{"compound": "BN", "space_group": "F-43m", "system": "interstitial H next to interstitial H, charge 0, C3v symmetry, local vibrational mode: the 2nd highest of 3, mainly a stretch of B-H", "method": "r2SCAN", "harmonic vibrational frequency [1/cm]": 3271, "harmonic wavenumber with deuterium substituted for both of the defect's hydrogen atoms [1/cm]": 2396, "harmonic wavenumber ω for ¹⁰B labeling of a single ¹¹B site located 1.09 Å from the defect H atom [1/cm]": 3282}
{"compound": "Co(0001) with no preadsorbed species", "system": "gain peak (mostly the N-H stretch of NH bonded to C and two Co) in the infrared difference spectrum (after less before, reacting groups only, field normal to the surface, 20 cm-1 line width) of the step aniline → NHPh* + H* (aniline dissociates at a bond to H), 0.8 nm² cell", "method": "r2SCAN+rVV10", "remark": "such values missed their lab check in r2SCAN+rVV10; the product may have lower forms", "harmonic frequency [1/cm]": 3358}
{"compound": "cubic gallium(III) arsenide", "system": "O_As–Si_Ga center, charge +2, Cs symmetry, local vibrational mode: the highest of 4, shared by the defect's O and Si", "method": "RPBE at r2SCAN's lattice", "harmonic vibrational frequency (64-site supercell, single k-point) [1/cm]": 797}
{"compound": "α-cristobalite SiO2(101) surface with 4.9 single silanol groups per nm²", "system": "band of the bend of CH bonded to two C and Ru (mixed with the C-C stretch of CH bonded to two C and Ru; the 3rd highest in wavenumber of 5 such; 2 modes per cell) at the reacting site before the step O-Ru(C5H5)* + H2O → O-Ru(OH)* + CpH (earlier: RuCp2 binds at O-H and loses Cp as CpH), 1.6 nm² cell", "method": "r2SCAN+rVV10", "remark": "such values missed their lab check in r2SCAN+rVV10", "harmonic band position averaged over modes with intensities as weights [1/cm]": 1056, "ω_harm (D in place of H) [1/cm]": 799}
{"compound": "hydroxyl-terminated α-Al2O3(0001) (15.3 μ-OH/nm²)", "system": "band of the O-H stretch of hydrogen-bonded OH bonded to two Al (the higher in wavenumber of 2 such; one mode per cell) at the reacting site before the step O-SiMe3* + ZnEt2 → O-ZnEt* + SiMe3Et (earlier: SiMe3(NMe2) binds at O-H and loses NMe2 as HNMe2), 1.4 nm² cell", "method": "rev-vdW-DF2", "remark": "such values missed their lab check in r2SCAN+rVV10", "harmonic frequency [1/cm]": 3725}
{"compound": "bare Rh(111)", "system": "gain peak (mostly the C-H stretch of CH3 bonded to two Rh) in the infrared difference spectrum (after less before, reacting groups only, field normal to the surface, 20 cm-1 line width) of the step OMe* → O* + CH3* (earlier: OMe is adsorbed alone), 1.0 nm² cell", "method": "r2SCAN+rVV10", "remark": "such values missed their lab check in r2SCAN+rVV10; the product may have lower forms", "harmonic frequency [1/cm]": 2482}
{"compound": "rock-salt magnesia", "system": "B_Mg–Ga_Mg center, charge +2, Cs symmetry, local vibrational mode: the highest of 4", "method": "HSE06 at r2SCAN's lattice", "remark": "its lab check passed, but had no case like this", "harmonic vibrational frequency [1/cm]": 1183}
{"compound": "hydroxylated m-HfO2(-111) (2.3 terminal OH and 2.3 μ-OH per nm²)", "system": "band of the umbrella of CH3 bonded to C (2 modes per cell) at the reacting site after the step O-H* + GaEt3 → O-GaEt2* + C2H6, 1.3 nm² cell", "method": "r2SCAN+rVV10", "remark": "such values missed their lab check in r2SCAN+rVV10; the product may have lower forms", "harmonic band position averaged over modes with intensities as weights [1/cm]": 1385}
{"compound": "bixbyite In2O3", "space_group": "Ia-3", "system": "Si on In's site next to interstitial O, charge +2, C1 symmetry, local vibrational mode: the 3rd highest of 5", "method": "HSE06 at r2SCAN's lattice", "remark": "its lab check passed, but had no case like this", "harmonic vibrational frequency [1/cm]": 711}
{"compound": "(0001) surface of β-Si3N4 bearing 6.0 NH2 and 6.0 NH per square nanometer", "system": "band of the N-H stretch of NH bonded to two Si (one mode per cell) at the reacting site after the step N-H* + HfCl4 → N-HfCl3* + HCl, 1.5 nm² cell", "method": "PBEsol", "remark": "such values missed their lab check in r2SCAN+rVV10; the product may have lower forms", "harmonic frequency [1/cm]": 3411}
{"compound": "Ru(0001) with no preadsorbed species", "system": "band of the antisymmetric deformation of CH3 bonded to C (2 modes per cell) at the reacting site before the step Et* → CH2=CH2* + H* (earlier: Et is adsorbed alone), 1.0 nm² cell", "method": "rev-vdW-DF2", "remark": "such values missed their lab check in r2SCAN+rVV10", "harmonic band position averaged over modes with intensities as weights [1/cm]": 1421}
{"compound": "4H-SiC", "space_group": "P63mc", "system": "Mg on Si's site next to Ti on Si's site, 4H polytype, charge 0, C1 symmetry, local vibrational mode: the 2nd highest of 4, mostly of atoms other than the defect's Mg, in a phonon gap", "method": "HSE06 at r2SCAN's lattice", "remark": "its lab check passed, but had no case like this; the ground state's spin is unsure", "harmonic vibrational frequency [1/cm]": 675}
{"compound": "cubic yttria", "space_group": "Ia-3, No. 206", "system": "Hf_Y–Si_Y center, charge 0, C1 symmetry, local vibrational mode: the 3rd highest of 3", "method": "RPBE at r2SCAN's lattice", "remark": "its lab check passed, but had no case like this", "harmonic vibrational frequency [1/cm]": 686}
{"compound": "amorphous InGaZnO4 with 6.9 OH/nm²", "system": "band of the O-H stretch of weakly hydrogen-bonded OH bonded to two Zn (one mode per cell) at the reacting site before the step O-H* + O-MoO2Cl* → (O)2MoO2* + HCl (earlier: MoO2Cl2 binds at O-H and loses Cl as HCl), 1.2 nm² cell", "method": "PBEsol", "remark": "such values missed their lab check in r2SCAN+rVV10; one small patch, and a learned potential made the glass", "harmonic frequency [1/cm]": 3615}
{"compound": "bare Ir(111)", "system": "band of the antisymmetric C-H stretch of CH3 bonded to Pt (6 modes per cell) at the reacting site after the step Pt(MeCp)Me3 → C9H15Pt* + H* (Pt(MeCp)Me3 dissociates at a C-H bond of the ring's methyl), 1.0 nm² cell", "method": "PBEsol", "remark": "such values missed their lab check in r2SCAN+rVV10; the product may have lower forms", "harmonic band position averaged over modes with intensities as weights [1/cm]": 3051}
{"compound": "zinc-blende ZnS(110), with one H2S for each top Zn, a third of them split into SH and H", "system": "band of the wag of SH2 bonded to Zn (mixed with the rock of SH2 bonded to Zn; the higher in wavenumber of 2 such; 2 modes per cell) at the reacting site before the step S-H* + MoO2Cl2 → S-MoO2Cl* + HCl, 1.2 nm² cell", "method": "PBEsol", "harmonic band position averaged over modes with intensities as weights [1/cm]": 665}
{"compound": "A-lanthana", "system": "Y_La–H_i center, charge +1, C1 symmetry, local vibrational mode: the highest of 3, mainly a stretch of O-H", "method": "r2SCAN", "remark": "rough, as the stretch pulls hard on its neighbours", "harmonic vibrational frequency [1/cm]": 3383, "harmonic wavenumber with deuterium substituted for the hydrogen atom of the defect [1/cm]": 2467, "harmonic vibrational frequency with ¹⁸O substituted for ¹⁶O at an O site 0.98 Å from the defect H atom [1/cm]": 3371}
{"compound": "zinc-blende aluminum arsenide", "system": "O_As–H_i center, charge +2, Cs symmetry, local vibrational mode: the highest of 7, mainly a stretch of O-H", "method": "HSE06 at r2SCAN's lattice", "harmonic vibrational frequency (64-site supercell, single k-point) [1/cm]": 3592}
{"compound": "zinc-blende InP", "space_group": "F-43m", "system": "Si on In's site next to a vacancy of In, charge -1, C1 symmetry, local vibrational mode: the 2nd highest of 7", "method": "PBEsol at r2SCAN's lattice", "harmonic vibrational frequency (64-site supercell, single k-point) [1/cm]": 389}
{"compound": "Mo(110) with no preadsorbed species", "system": "band of the symmetric C-H stretch of CH3 bonded to N (one mode per cell) at the reacting site after the step NMe2* → NMe* + CH3* (earlier: NMe2 is adsorbed alone), 1.1 nm² cell", "method": "PBEsol", "remark": "such values missed their lab check in r2SCAN+rVV10; the product may have lower forms", "harmonic frequency [1/cm]": 2903}
{"compound": "c-boron arsenide", "system": "Si_As–H_i center, charge 0, Cs symmetry, local vibrational mode: the 6th highest of 9, a bend or wag of H across its bonds to B and Si, in a phonon gap", "method": "r2SCAN", "remark": "its lab check passed, but had no case like this", "harmonic vibrational frequency [1/cm]": 443, "wavenumber ν̃ in the harmonic approximation (Si-30 replacing Si-28 on the defect's Si site) [1/cm]": 442}
{"compound": "AlN(10-10) with NH2 and H coadsorbed one per site on all first-layer Al and N atoms respectively", "system": "band of the Al-N stretch of NH2 bonded to Al (mixed with the motion of the slab's own bonds; rock of NH2 bonded to Al; 4 modes per cell) at the reacting site before the step N-H* + Hf(NMe2)4 → N-Hf(NMe2)3* + HNMe2, 0.9 nm² cell", "method": "rev-vdW-DF2", "harmonic band position averaged over modes with intensities as weights [1/cm]": 708}
{"compound": "(110)-oriented silicon with hydrogen surface termination outside the reaction site", "system": "loss peak (mostly the Si-H stretch of SiH bonded to three Si) in the infrared difference spectrum (after less before, reacting groups only, field normal to the surface, 20 cm-1 line width) of the step Ge2H6(g) → GeH3* + GeH3* (at two bonded surface atoms (bare Si and bare Ge)), 1.3 nm² cell", "method": "r2SCAN+rVV10", "remark": "the product may have lower forms", "harmonic frequency [1/cm]": 2140}
{"compound": "Si0.25Ge0.75(001)-2×1 (clean)", "system": "band of the Si-H stretch of SiH bonded to two Ge and Si (one mode per cell) at the reacting site after the step SiH3CH3(g) → SiH2CH3* + H* (at the two atoms of one dimer (bare Si and bare Si)), 2.5 nm² cell", "method": "r2SCAN+rVV10", "remark": "the product may have lower forms", "harmonic frequency [1/cm]": 2149, "anharmonic frequency (Morse estimate) [1/cm]": 2069, "ω_harm (D in place of H) [1/cm]": 1546}
{"compound": "molybdenite (molybdenum disulphide)", "space_group": "P63/mmc, No. 194", "system": "Cl_S–N_S center, 2H polytype, at the measured lattice, charge -1, Cs symmetry, local vibrational mode: the highest of 4", "method": "r2SCAN", "harmonic vibrational frequency [1/cm]": 601, "ν̃_harm (¹⁴N → ¹⁵N at the defect's N) [1/cm]": 582}
{"compound": "m-zirconium dioxide", "system": "Nb_Zr–Si_Zr center, charge 0, C1 symmetry, local vibrational mode: the highest of 2, mainly a stretch of O-Si", "method": "HSE06 at r2SCAN's lattice", "remark": "its lab check passed, but had no case like this", "harmonic vibrational frequency [1/cm]": 949}
{"compound": "CuAu-I ordered InGaAs2", "space_group": "P-4m2, No. 115", "system": "Si_In–V_Ga center, In and Ga in alternate (001) planes (the real alloy is mostly random), charge -2, C1 symmetry, local vibrational mode: the 2nd highest of 3", "method": "HSE06 at r2SCAN's lattice", "harmonic vibrational frequency (64-site supercell, single k-point) [1/cm]": 350}
{"compound": "TiN(111):O (full layer at next-N sites) with H on 1 in 3 O", "system": "band of the antisymmetric Ti-O stretch of O bonded to Mo and three Ti (one mode per cell) at the reacting site after the step O-H* + MoO2Cl2 → O-MoO2Cl* + HCl, 0.9 nm² cell", "method": "rev-vdW-DF2", "remark": "such values missed their lab check in r2SCAN+rVV10; an idealized termination; the product may have lower forms", "harmonic frequency [1/cm]": 388}
{"compound": "α-calcium fluoride", "system": "H_i center, charge -1, Oh symmetry, local vibrational mode: the only one, 3-fold degenerate", "method": "HSE06 at r2SCAN's lattice", "harmonic vibrational frequency [1/cm]": 969}
{"compound": "Ta(110) with no preadsorbed species", "system": "band of the C-H stretch of CH bonded to two C and two Ta (4 modes per cell) at the reacting site after the step RuCp2 → Ru(C5H5)* + C5H5*, 1.2 nm² cell", "method": "rev-vdW-DF2", "remark": "such values missed their lab check in r2SCAN+rVV10; the product may have lower forms", "harmonic band position averaged over modes with intensities as weights [1/cm]": 2984}